DFT results

Compound & System & Method & Remark & Shortest distance from the molecule's O to the surface's Hf [Å] & Shortest distance from the molecule's Mo to the surface's O [Å] & Elongation of the molecule's most stretched Mo-Br bond on adsorption [%] & Net Bader charge of the adsorbed molecule [e] \\
\hline
a-HfO₂ with a surface OH coverage of 6.7 per nm² & MoO2Br2 adsorbed, 1.19 nm² surface unit cell & r²SCAN+rVV10 & one patch of a glass that a learned potential made & 2.26 & 2.12 & 10 & -0.20 \\